Computed values

r²SCAN+rVV10 run on hydroxyl-covered monoclinic HfO2(-111) with OH densities of 2.3 nm⁻² (terminal) and 2.3 nm⁻² (bridging), O atom (bonded to C and Ti, and to Hf of the surface; one of 2 alike) of intact adsorbed Ti(OiPr)4, areal coverage of 0.57 per square nanometer finished: bond length O-C = 1.44 Å, bond length O-Ti = 2.00 Å, bond length O-Hf (to the surface) = 2.19 Å, height above the adsorbate-free surface's top heavy atom = 0.4 Å
HSE06 run on 4H-SiC (space group P63mc), Os on Si's site, 4H polytype, charge -1, spin 1/2, on the hexagonal site of Si, about Cs symmetry, nucleus: C with 3 Si at 1.83 to 1.84 Å and 1 Os at 2.06 Å, 2.06 Å from the atom with the most spin finished: principal ¹³C hyperfine value (smallest in size) = 0.84 MHz, principal ¹³C hyperfine value (middle in size) = 1.05 MHz, principal ¹³C hyperfine value (largest in size) = 15.2 MHz, core-polarization part of the isotropic ¹³C hyperfine coupling = -4.33 MHz
r2SCAN run on an O vacancy near the interface of HfO2/SiO2 on Si0.5Ge0.5(001) strained to Si, 0.3 Å into the Si0.5Ge0.5 from interface 1, the upper (001) face of Si0.5Ge0.5 against SiO2, total charge 0, reaction: Si-Si + H2O → Si-OH + H-Si (remark: one path at one site in one model; only H's modes are counted; not checked against measurements) finished: zero-point correction to the forward barrier (with hydrogen) = -0.171 eV, zero-point correction to the forward barrier (with deuterium) = -0.121 eV, zero-point correction to the reverse barrier (with hydrogen) = -0.064 eV, zero-point correction to the reverse barrier (with deuterium) = -0.045 eV, zero-point correction to the reaction energy (with hydrogen) = -0.107 eV, zero-point correction to the reaction energy (with deuterium) = -0.076 eV
optB88-vdW//rev-vdW-DF2 run on the reaction Nb(CH3)3Cl2* → Nb(CH2)(CH3)2Cl2* + H* on Si-terminated NbSi2(10-12) precovered with 7.8 Cl per nm², 1.53 nm² cell (remark: the same calculation in rev-vdW-DF2 missed its lab check on clean surfaces' barriers; the surface itself rearranges; an adsorbed state may be short-lived; the layer has a lower arrangement that the search missed; the layer rearranges into a higher form than its reference, and a lower one may exist) finished: activation barrier from the adsorbed reactant = 2.02 eV
LAK on r²SCAN geometries run on amorphous oxide with a metal composition of In:Ga:Zn = 1:3:2, O atom (bonded to 2 Ga and 1 Zn; 2.94 Å from the defect) at an O vacancy with one H 3.9 Å away (charge -1; as H on metal; the missing O was bonded to 2 Ga and 1 Zn; the metals nearest to the vacant site are Zn at 1.2 Å, Ga at 1.8 Å, Ga at 2.2 Å, Zn at 3.1 Å and Zn at 3.6 Å) (remark: such values missed their lab check; a learned potential made the glass; metals trap two of the electrons, and in HSE06 such forms are almost never as stable as charge +1; includes a lasting rearrangement of the glass) finished: quadrupole coupling C_Q of ¹⁷O = 4.14 MHz
r2SCAN run on amorphous In-Ga-Zn oxide (In:Ga:Zn = 2:3:1), O atom (bonded to 2 Ga and 1 Zn; 3.76 Å from the defect) at an O vacancy holding one H (charge +1; as H on metal; the missing O was bonded to 2 Ga and 1 Zn; nearest metals Ga at 1.7 Å, Zn at 2.2 Å, Ga at 2.2 Å, Zn at 2.8 Å and Ga at 3.2 Å) (remark: such values missed their lab check; a learned potential made the glass; includes a lasting rearrangement of the glass) finished: quadrupole coupling C_Q of ¹⁷O = 4.02 MHz, field-gradient asymmetry η = 0.85
r2SCAN run on amorphous In-Zn mixed oxide with a molar In-to-Zn ratio of 2:1, Zn atom (bonded to 4 O; 2.48 Å from the defect) at interstitial H (charge +1; as a hydroxyl; nearest metals Zn at 2.5 Å, In at 2.6 Å, In at 2.6 Å, Zn at 2.7 Å and In at 2.8 Å) (remark: not checked against measurements; a learned potential made the glass; without the cell's charged background, about 0.2 eV higher per unit of positive charge; with the core hole its sign may differ) finished: initial-state Zn 1s binding-energy shift (relative to its element's mean in the defect-free film) = 0.06 eV, initial-state Zn 1s binding-energy shift (relative to the same atom without the defect) = 0.12 eV
LAK on r²SCAN geometries run on amorphous Ga-Zn oxide (Ga:Zn = 2:1), O atom (bonded to 1 Ga and 2 Zn; 2.58 Å from the defect) at an O vacancy holding two H (charge 0; as two H on metals; the missing O was bonded to 3 Ga; nearest metals Ga at 1.8 Å, Ga at 2.1 Å, Ga at 2.2 Å, Zn at 3.4 Å and Ga at 3.5 Å) (remark: such values missed their lab check; a learned potential made the glass) finished: quadrupole coupling C_Q of ¹⁷O = 5.19 MHz
PBEsol on r²SCAN geometries run on V2AlC (vanadium aluminum carbide) (space group P63/mmc), Ca diffusing by the vacancy mechanism, substitutional on the Al site, paired with V_Al (remark: the same calculation in r2SCAN missed its lab check; an upper bound; diffusion in real samples may be far faster) finished: activation energy of diffusion with equilibrium vacancies (against bulk Al) = 3.53 eV
r²SCAN on HSE06 geometries run on tetragonal germanium dioxide, Au incorporated on the Ge sublattice (Au_Ge), charge 0, spin 1/2, about C2h symmetry, nucleus: Ge with 6 O at 1.82 to 1.93 Å, 2.94 Å from the atom with the most spin, mean of 2 alike finished: quadrupole coupling eQVzz/h of ⁷³Ge = -24.3 MHz, net spin on the atom (in its Voronoi cell) = -0.001 electrons
rev-vdW-DF2 run on cyclo[C(CH2)CHCHCHCH] adsorbed on Al-terminated D023-ZrAl3(110) finished: zero-point energy change on adsorption = 0 eV, net Bader charge on the adsorbate = -1.35 e, work function change on adsorption (one adsorbate per 1.47 nm²) = -0.16 eV, highest harmonic wavenumber of the adsorbate = 3131 cm-1
HSE06 ΔSCF on r²SCAN+rVV10 geometries run on α-quartz SiO2(0001) with 9.7 geminal silanols per nm², O atom (in a molecule with no bond to the surface; bonded to C; accepting 2 H bonds from O) of intact adsorbed acetic acid, coverage 0.70 per nm² (remark: not checked against measurements) finished: core-level O 1s binding-energy shift (relative to O bonded to C in gaseous AcOH) = 0.40 eV
harmonic transition-state theory on RPBE//rev-vdW-DF2 run on the reaction SiHCl3* → SiCl3* + H* on Ni/Si-terminated NiSi(111) precovered with 1.7 CH2CHCH2 per nm², 1.16 nm² cell (remark: any barrier to entering the layer is left out; may be too fast, as any rise to the separated fragments isn't counted) finished: log10 of the reaction probability per collision from the gas (300 °C, if the layer doesn't block it) = -10.4
ωB97M-V//ωB97X-D3(BJ) run on ZrCl4···CH3CH(CH3)OH reactant complex on the gas-phase protonolysis pathway to Zr(CH3CH(CH3)O)Cl3 + HCl, singlet state (remark: not checked against measurements) finished: enthalpy at 298 K relative to the separated reactants = -89.1 kJ/mol
r2SCAN run on TaSi2 (tantalum disilicide) (space group P6222), P interstitial (P_i), P absorbed from P2 gas into its preferred site, coordinated to 4 Si and 4 Ta (remark: not checked against measurements) finished: solution energy (without zero-point energy) = 3.15 eV, solution energy (with zero-point energy) = 3.19 eV
r²SCAN+rVV10 run on Si(110), with one F on each top Si atom, etch step (*Si)(*SiF)2SiF + HCl(g) → (*Si)(*SiF)SiClF + *SiHF (HCl breaking the Si-Si chain bond), 1.25 nm² cell finished: zero-point correction to the activation barrier (from the adsorbed state) = -0.06 eV, zero-point correction to the transition-state energy (relative to the separated reactants) = -0.02 eV, zero-point correction to the adsorption energy before reaction = 0.04 eV, zero-point correction to the reaction energy (from the separated reactants to the product) = 0.08 eV
DD-r²SCAN run on β-Si3N4 (space group P63/m), Al on Si's site next to O on N's site, on the N site with 3 Si neighbours at a mean 1.73 Å, net spin 1 μB at charge -1 and 0 μB at charge -2 (remark: one charge is never the lowest (negative U); the pair isn't bound at some charges; such values missed their lab check) finished: relaxation energy (charge -1, from the geometry of charge -2) = 1.32 eV, Huang Rhys factor (charge -1, from the geometry of charge -2) = 26, effective phonon energy (charge -1, along the -1/-2 configuration coordinate) = 45 meV, relaxation energy (charge -2, from the geometry of charge -1) = 1.38 eV, Huang Rhys factor (charge -2, from the geometry of charge -1) = 26, effective phonon energy (charge -2, along the -1/-2 configuration coordinate) = 48 meV
harmonic transition-state theory on optB88-vdW//rev-vdW-DF2 run on the reaction WBr5* → WBr4* + Br* on Si-terminated tetragonal WSi2(112) precovered with 7.2 H per nm², 1.24 nm² cell (remark: the same calculation in rev-vdW-DF2 missed its lab check on clean surfaces' barriers; the layer rearranges into a higher form than its reference, and a lower one may exist; may be too fast, as any rise to the separated fragments isn't counted) finished: log10 of the forward rate constant in s⁻¹ (200 °C) = 11.8, log10 of the forward rate constant in s⁻¹ (300 °C) = 11.9, log10 of the forward rate constant in s⁻¹ (400 °C) = 12.0
rev-vdW-DF2 run on NHNH* dissociation to 2 NH* on Pt(111) (remark: not checked against measurements) finished: reaction energy (each species adsorbed separately) = -1.24 eV
LAK on r²SCAN geometries run on amorphous In-Ga oxide (In:Ga = 1:5), Ga atom (neighbours O at 1.82, 1.87, 1.88 and 1.89 Å; nearest metal Ga at 2.89 Å; 6.57 Å from the defect) at an O vacancy holding one H (charge 0; as H on metal; the missing O was bonded to 1 In and 2 Ga; nearest metals Ga at 1.8 Å, Ga at 2.2 Å, In at 2.2 Å, Ga at 2.9 Å and Ga at 3.3 Å) (remark: a learned potential made the glass; it may ionize in a larger cell; this form is never the stable one in HSE06) finished: net s spin on the atom (in its PAW sphere) = 0.006 electrons, net p spin on the atom (in its PAW sphere) = 0.004 electrons, net d spin on the atom (in its PAW sphere) = 0.001 electrons
DD-PBE0 run on Cl_O in amorphous In-Ga-Zn-O (In:Ga:Zn = 4:1:1), at the oxygen site with four indium nearest neighbours at 2.12, 2.15, 2.17 and 2.20 Å prior to defect formation (remark: a learned potential made the glass; not checked against measurements; one site in one model; includes a lasting rearrangement of the glass) finished: Fermi level, counted upwards from the conduction band minimum, at which the ion takes two electrons and parts into a neutral O vacancy and a distant ion (charge +1) = 0.68 eV
r²SCAN on r²SCAN+rVV10 geometries run on Sc2O3 (amorphous), one H2 molecule (remark: not checked against measurements; a learned potential made the glass; for the intact gas, which may also react with the glass) finished: solution energy at the lowest site (from the free gas, negative if bound, median over 5 cells) = 0.53 eV
RPBE ΔSCF on r²SCAN+rVV10 geometries run on bare Al(111), Si atom (bonded to 2 N and 2 C) of intact adsorbed SiMe2(NMe2)2, coverage 0.91 per nm² (remark: not checked against measurements; the hole is probably overscreened in this small cell) finished: core-level Si 2p3/2 binding-energy shift (relative to Si bonded to 2 N and 2 C in gaseous SiMe2(NMe2)2, after adding the adsorbate-free surface's work function) = 0.28 eV
rev-vdW-DF2 run on NO coadsorbed with EtCp on Rh(111) (EtCp preadsorbed at 1.9 nm⁻²), simulation cell of 1.57 nm² in the surface plane (remark: this method missed its lab check on clean surfaces) finished: adsorption energy (negative if bound) = -2.82 eV
PBEsol run on clean GaN(10-10) slab, band of the rock of CH3 bonded to N (the 3rd highest in wavenumber of 3 such; one mode per cell) at the reacting site after the step Hf(NMe2)4 → Hf(NMe2)3* + NMe2*, lateral cell size 1.0 nm² (remark: the product may have lower forms) finished: harmonic wavenumber = 1032 cm-1
RPBE//rev-vdW-DF2 run on O2 adsorbed on Al/Cu-terminated θ-CuAl2(101) (remark: the same calculation in rev-vdW-DF2 missed its lab check on binding energies; some starts fell apart, so it may be short-lived) finished: harmonic free energy of adsorption at 10 Pa (200 °C) = -1.12 eV, harmonic free energy of adsorption at 10 Pa (300 °C) = -0.87 eV, harmonic free energy of adsorption at 10 Pa (400 °C) = -0.63 eV
ωB97M-V/C-PCM//B3LYP-D4 run on Si-N bond-breaking reaction in wet etching of silicon nitride by aqueous F⁻ (cluster model Si(NH2)2(OH)-NHSiH3), explicit solvation by 2 further H2O, 1 mol dm⁻³ etchant, by an associative mechanism (remark: this method missed its lab check; ωB97M-V's Si-N barriers are far below those from measured etch rates) finished: Gibbs energy barrier at 25 °C (largest rise from the reactants or any minimum reached first) = 69.7 kJ/mol, log10 of the Eyring rate per bond in s⁻¹ (25 °C, 1 mol/L of etchant) = 0.6
harmonic transition-state theory on optB88-vdW//rev-vdW-DF2 run on reaction Co(tmeda)Cl* + AlH3Cl* → CoH(tmeda)Cl* + AlH2Cl* on Al/Co-terminated CoAl(110), tmeda: tetramethylethylenediamine (remark: the same calculation in rev-vdW-DF2 missed its lab check on barriers; a lower minimum lies just before the saddle; only an estimate, as no saddle converged) finished: log10 of the forward rate constant in s⁻¹ (200 °C, per site at unit coverages) = 12.9, log10 of the forward rate constant in s⁻¹ (300 °C, per site at unit coverages) = 12.9, log10 of the forward rate constant in s⁻¹ (400 °C, per site at unit coverages) = 12.9
HSE06 ΔSCF on r²SCAN+rVV10 geometries run on amorphous Al2O3 with 7.2 OH per nm², C atom (in C12H33N4Zr; bonded to 3 H and N; one of 4 alike) of reacted Zr(NEtMe)4 (turned into C12H33N4Zr (with H from the slab, on O)), coverage 0.45 per nm² (remark: not checked against measurements; one small patch, and a learned potential made the glass; the surface is metastable, as it has a lower form; other products may be lower) finished: core-level C 1s binding-energy shift (relative to C bonded to 3 H and N in gaseous Zr(NEtMe)4, a mean over 4 such atoms) = 0.06 eV
rev-vdW-DF2//r²SCAN+rVV10 run on Ta(NMe2)5 adsorbed on hydroxylated bixbyite In2O3(111), with 3.4 bridging OH per nm², intact molecule, surface coverage 0.56 nm^-2 (remark: not checked against measurements; the gap nearly closes, so it's sensitive to the cell and method; a bond of the surface opens) finished: adsorption energy (negative if bound) = -1.14 eV
PBEsol ΔSCF on r²SCAN+rVV10 geometries run on bare Ta(110), C atom (bonded to 2 H, O and C) of intact adsorbed EtOH, coverage 0.81 per nm² (remark: at best metastable, as a reacted form is lower) finished: core-level C 1s binding energy (from the Fermi level, calibrated to one measured line) = 286.48 eV
rev-vdW-DF2 run on atomic Cl adsorbed on Si-terminated PtSi(011) (axes b < a < c) precovered with 4.4 PF3 per nm², simulation cell of 1.58 nm² in the surface plane (remark: the layer has a lower arrangement that the search missed; the search may have missed a lower arrangement of the layer) finished: net Bader charge on the adsorbate = -0.71 e, work function change on adsorption = 0.02 eV, highest harmonic wavenumber of the adsorbate = 307 cm-1